DFT results

## CaLa2Ta2N6 (I4/mmm)
r²SCAN results
electrons per atom (filled shells, N 2p): 4.1
band centre from the valence band top (filled shells, N 2p): -3.07 eV

## BaMn3(BO3)4 (R32)
r²SCAN+U results
electrons per atom (filled shells, O 2p): 5.0
band centre from the Fermi level (filled shells, O 2p): -4.46 eV

## TiMn2Al5 (I4/mmm)
r²SCAN results
electrons per atom (filled shells, Ti 3d): 3.2
band centre from the Fermi level (filled shells, Ti 3d): -1.77 eV
electrons per atom (filled shells, Mn 3d): 5.9
band centre from the Fermi level (filled shells, Mn 3d): -2.37 eV
electrons per atom (filled shells, Al 3p): 2.3
band centre from the Fermi level (filled shells, Al 3p): -3.86 eV

## Zr3GeO (Cmcm)
r²SCAN results
electrons per atom (filled shells, Zr 4d): 3.0
band centre from the Fermi level (filled shells, Zr 4d): -2.30 eV
electrons per atom (filled shells, Ge 4s): 1.3
band centre from the Fermi level (filled shells, Ge 4s): -9.27 eV
electrons per atom (filled shells, Ge 4p): 3.0
band centre from the Fermi level (filled shells, Ge 4p): -3.14 eV

## Y3NbAl8 (R3m)
r²SCAN results
electrons per atom (filled shells, Y 4d): 2.3
band centre from the Fermi level (filled shells, Y 4d): -2.00 eV
electrons per atom (filled shells, Nb 4d): 4.3
band centre from the Fermi level (filled shells, Nb 4d): -1.53 eV
electrons per atom (filled shells, Al 3p): 2.2
band centre from the Fermi level (filled shells, Al 3p): -3.40 eV

## Ba2MnPt4Ga3 (P-4m2)
r²SCAN results
electrons per atom (filled shells, Ga 4s): 1.4
band centre from the Fermi level (filled shells, Ga 4s): -6.53 eV
electrons per atom (filled shells, Ga 4p): 2.3
band centre from the Fermi level (filled shells, Ga 4p): -3.28 eV

## SrMgSn (P-62m)
r²SCAN results
electrons per atom (filled shells, Sn 5s): 1.7
band centre from the Fermi level (filled shells, Sn 5s): -7.30 eV
electrons per atom (filled shells, Sn 5p): 4.4
band centre from the Fermi level (filled shells, Sn 5p): -1.79 eV

## Zn2In2F7 (C2/m)
r²SCAN results
electrons per atom (filled shells, F 2p): 5.7
band centre from the Fermi level (filled shells, F 2p): -6.67 eV

## La4CoSnSb (Cmcm)
r²SCAN results
electrons per atom (filled shells, La 5d): 2.1
band centre from the Fermi level (filled shells, La 5d): -1.98 eV
electrons per atom (filled shells, La 4f): 0.2
band centre from the Fermi level (filled shells, La 4f): -1.46 eV
electrons per atom (filled shells, Co 3d): 7.9
band centre from the Fermi level (filled shells, Co 3d): -2.16 eV

## ScNiRuAl (Pmmm)
r²SCAN results
electrons per atom (filled shells, Sc 3d): 1.9
band centre from the Fermi level (filled shells, Sc 3d): -2.62 eV
electrons per atom (filled shells, Ni 3d): 8.9
band centre from the Fermi level (filled shells, Ni 3d): -2.15 eV
electrons per atom (filled shells, Ru 4d): 7.6
band centre from the Fermi level (filled shells, Ru 4d): -2.36 eV

## La2RuCu3Ge4 (P-4m2)
r²SCAN results
electrons per atom (filled shells, Cu 3d): 9.7
band centre from the Fermi level (filled shells, Cu 3d): -3.57 eV
electrons per atom (filled shells, Ge 4s): 1.4
band centre from the Fermi level (filled shells, Ge 4s): -8.80 eV
electrons per atom (filled shells, Ge 4p): 3.0
band centre from the Fermi level (filled shells, Ge 4p): -3.18 eV

## La3Zn3Al8 (Immm)
r²SCAN results
electrons per atom (filled shells, Al 3p): 2.3
band centre from the Fermi level (filled shells, Al 3p): -3.06 eV

## Ba2AlSn2F11 (P3_2)
r²SCAN results
electrons per atom (filled shells, Ba 5p): 5.9
band centre from the valence band top (filled shells, Ba 5p): -10.77 eV
electrons per atom (filled shells, Al 3p): 0.5
band centre from the valence band top (filled shells, Al 3p): -4.99 eV
electrons per atom (filled shells, Sn 5s): 1.7
band centre from the valence band top (filled shells, Sn 5s): -2.98 eV

## LaPdSb2 (P4/nmm)
r²SCAN+rVV10 results
electrons per atom (filled shells, La 5d): 2.2
band centre from the Fermi level (filled shells, La 5d): -2.49 eV
electrons per atom (filled shells, La 4f): 0.2
band centre from the Fermi level (filled shells, La 4f): -1.70 eV
electrons per atom (filled shells, Pd 4d): 9.3
band centre from the Fermi level (filled shells, Pd 4d): -3.21 eV

## C16H12Cl3NO3 (P-1)
r²SCAN+rVV10 results
electrons per atom (filled shells, C 2p): 2.7
band centre from the valence band top (filled shells, C 2p): -4.99 eV
electrons per atom (filled shells, H 1s): 0.7
band centre from the valence band top (filled shells, H 1s): -5.68 eV
electrons per atom (filled shells, O 2p): 4.5
band centre from the valence band top (filled shells, O 2p): -4.05 eV

## SrCd2Sb2 (P-3m1)
r²SCAN+rVV10 results
electrons per atom (filled shells, Cd 4d): 10
band centre from the valence band top (filled shells, Cd 4d): -9.21 eV
electrons per atom (filled shells, Sb 5s): 1.8
band centre from the valence band top (filled shells, Sb 5s): -9.42 eV
electrons per atom (filled shells, Sb 5p): 4.7
band centre from the valence band top (filled shells, Sb 5p): -2.37 eV

## AgBi2ScS5 (Cmc2_1)
r²SCAN results
electrons per atom (filled shells, S 3p): 4.7
band centre from the valence band top (filled shells, S 3p): -2.63 eV

## ordered In2Se0.5S2.5 (Pmmn)
r²SCAN+rVV10 results
electrons per atom (filled shells, In 5s): 0.9
band centre from the valence band top (filled shells, In 5s): -6.29 eV
electrons per atom (filled shells, In 5p): 1.5
electrons per atom (filled shells, Se 4p): 4.5
band centre from the valence band top (filled shells, Se 4p): -2.37 eV
electrons per atom (filled shells, S 3p): 4.7

## ZnInGaSe3S (P1)
r²SCAN+rVV10 results
electrons per atom (filled shells, Zn 3d): 10
band centre from the valence band top (filled shells, Zn 3d): -6.24 eV
electrons per atom (filled shells, In 5s): 1.0
band centre from the valence band top (filled shells, In 5s): -5.92 eV
electrons per atom (filled shells, In 5p): 1.6
electrons per atom (filled shells, Ga 4s): 1.0

## TiCu2Zn4 (Cmmm)
r²SCAN results
electrons per atom (filled shells, Ti 3d): 3.1
band centre from the Fermi level (filled shells, Ti 3d): -1.66 eV
electrons per atom (filled shells, Cu 3d): 9.7
band centre from the Fermi level (filled shells, Cu 3d): -3.39 eV
electrons per atom (filled shells, Zn 3d): 10
band centre from the Fermi level (filled shells, Zn 3d): -7.83 eV

## Ba9In3N2 (P6_3/mmc)
r²SCAN results
electrons per atom (filled shells, Ba 5p): 6.0
band centre from the Fermi level (filled shells, Ba 5p): -14.06 eV
electrons per atom (filled shells, In 5s): 1.7
band centre from the Fermi level (filled shells, In 5s): -4.70 eV
electrons per atom (filled shells, In 5p): 3.1
band centre from the Fermi level (filled shells, In 5p): -0.61 eV

## TlNiP3O9 (R3)
r²SCAN+U results
electrons per atom (filled shells, P 3p): 1.1
band centre from the valence band top (filled shells, P 3p): -5.94 eV
electrons per atom (filled shells, O 2p): 5.0
band centre from the valence band top (filled shells, O 2p): -3.29 eV

## LaSc5Zn6 (Immm)
r²SCAN results
electrons per atom (filled shells, Zn 3d): 9.9
band centre from the Fermi level (filled shells, Zn 3d): -7.22 eV

## Mn2RhSe4 (Cm)
r²SCAN results
electrons per atom (filled shells, Mn 3d): 5.3
band centre from the Fermi level (filled shells, Mn 3d): -3.43 eV
electrons per atom (filled shells, Rh 4d): 8.0
band centre from the Fermi level (filled shells, Rh 4d): -2.77 eV
electrons per atom (filled shells, Se 4p): 4.6
band centre from the Fermi level (filled shells, Se 4p): -3.55 eV